1. AuUTe2 in P3m1: PBE calculated density 8.94 g/cm³, energy above the lowest-energy combination of other phases 156 meV/atom, atomisation energy per atom 3.89 eV per atom, density of states at the Fermi energy 0.32 per eV per atom
2. AsLa2LiO6 in R-3, #148: r2SCAN net spin moment 0.0 μ_B/atom
3. CrF2 (chromous fluoride) in Pbca, #61: r²SCAN+U maximum local magnetic moment 3.12 μB, J_s 1.26 T, energy of the lowest non-ferromagnetic order relative to the ferromagnetic state 5.9 meV per magnetic atom; vs lab value: CrF2 (distorted rutile, P21/c): ordered moment 3.96 μB (for Cr)
4. Au3KNa2Se3 in P21/m, #11: r2SCAN mean atomic volume 27 Å³/atom
5. HKMn2O4 in P-1, #2: r²SCAN+U+rVV10 calculated band gap E_g 1.8 eV
6. Pd2ScY in Fm-3m, #225: r2SCAN net spin moment 0.0 μ_B/atom
7. NbNiSn in P63/mmc, #194, non-spin-polarized: r2SCAN calculated band gap E_g 0.0 eV
8. BReZr in P-62m, #189: r2SCAN mean atomic volume 14 Å³/atom
9. BeF4Mg in I41/amd, #141: PBE0 calculated band gap E_g 11.0 eV
10. Ga8Pd3U3 in C2/m, #12: r2SCAN calculated density 10.18 g/cm³, energy above the lowest-energy combination of other phases 28 meV/atom, atomisation energy per atom 4.18 eV per atom, density of states at the Fermi energy 0.50 per eV per atom
11. CuGePt2 in I4/mmm, #139: r2SCAN E_form -0.3 eV per atom
12. S5SnTi2 in P21/m, #11: r2SCAN electronic dielectric permittivity ε_el (r2SCAN meta-GGA) 11.48